[rev-vdW-DF2//r²SCAN+rVV10] fluorinated α-Al2O3(0001), θ(F) = 15.3 nm⁻², reaction Al* + 3 F* + en(g) → Al vacancy + AlF3(en)(g) (en = ethylenediamine) at a top Al atom (originally bonded to 3 O and 3 F), 1.37 nm² cell (remark: not checked against measurements): net reaction energy per atom removed = 2.06 eV
[HSE06-D3(BJ)//r²SCAN+rVV10] fluorinated monoclinic HfO2(-111), with 18.3 F per nm², reaction Hf* + 4 F* + HNMe2(g) → Hf vacancy + HfF3(NMe2)(g) + HF(g) at a top Hf atom (originally bonded to already come out onto the surface, 6.3 Å from its site, and has 6 F), in a rebuilt form of the surface, 1.31 nm² cell (remark: r2SCAN+rVV10 missed its lab check on which materials etch; the surface has many rebuilt forms, and lower ones may exist; the surface is metastable, as it has a lower form): net reaction energy per atom removed = 3.68 eV
[rev-vdW-DF2//r²SCAN+rVV10] β-ZrF4(100) slab, reaction Zr* + 4 F* + 2 Hacac(g) → Zr vacancy + ZrF2(acac)2(g) + 2 HF(g) at a top Zr atom (originally bonded to 6 F), 1.54 nm² cell (remark: r2SCAN+rVV10 missed its lab check on which materials etch): net reaction energy per atom removed = 2.33 eV
[RPBE//r²SCAN+rVV10] LiF(100), reaction Li* + F* + HCl(g) → Li vacancy + LiCl(g) + HF(g) at a top Li atom (originally bonded to 5 F), 1.18 nm² cell (remark: r2SCAN+rVV10 missed its lab check on which materials etch): net reaction energy per atom removed = 2.94 eV